Calculated properties

gaseous ClO3F (name: fluorotrioxochlorine) was studied in binary-encounter-Bethe (BEB) theory on G0W0 levels//ωB97X-D3(BJ) (remark: this method missed its lab check), where its peak value of the total electron ionisation cross-section Q$_{ion}$ equals 7.56 Å².
gaseous [AlMe2(OiPr)]2 (name: isopropoxodimethylaluminium dimer) was studied in binary-encounter-Bethe (BEB) theory on Hartree-Fock orbitals with an ωB97M-V threshold (remark: this method missed its lab check), where its peak value of the total electron ionisation cross-section Q$_{ion}$ equals 35.0 Å².